the gas-phase dissociation AlH2(NHMe) → AlH2 + NHMe
functional: ωB97M-V//ωB97X-D3(BJ)
remark: not checked against measurements
BDE at 0 K: 4.39 eV

InGaZnO4 quenched into the amorphous state at 270 K ps⁻¹, H atom (neighbours Zn at 1.75 Å (which has 3 O), Zn at 1.78 Å (3 O), Ga at 2.05 Å (3 O); nearest O at 2.48 and 2.53 Å; H at 2.20 Å) at an O vacancy holding two H (charge 0; as two H on metals; the missing O was bonded to 1 In, 1 Ga and 2 Zn; nearest metals Ga at 1.8 Å, Zn at 2.0 Å, In at 2.2 Å, Zn at 2.3 Å and In at 3.6 Å)
functional: r2SCAN
remark: such values missed their lab check, which had only other elements; a learned potential made the glass
C_Q(²H): -0.037 MHz
electric field gradient asymmetry parameter: 0.24

NbAl3 (space group I4/mmm), O hopping between interstitial positions, at the highest saddle for diffusion within the (001) plane, O next to 3 Al
functional: r2SCAN
shortest oxygen-aluminum distance: 1.76 Å
d(O–nearest ideal Al site): 1.44 Å
O jump distance: 1.55 Å

alpha-Al2O3, In(Al), neutral, 1e20 defects/cm³
functional: PBEsol (partly with r2SCAN force constants) + T-matrix and Boltzmann transport
remark: the same calculation in r2SCAN missed its lab check
mean defect-induced phonon scattering rate at 2 THz: 1.5 ns⁻¹
mean defect-induced phonon scattering rate at 3 THz: 18 ns⁻¹
mean defect-induced phonon scattering rate at 4 THz: 260 ns⁻¹
mean defect-induced phonon scattering rate at 6 THz: 110 ns⁻¹
mean defect-induced phonon scattering rate at 8 THz: 88 ns⁻¹
mean defect-induced phonon scattering rate at 12 THz: 110 ns⁻¹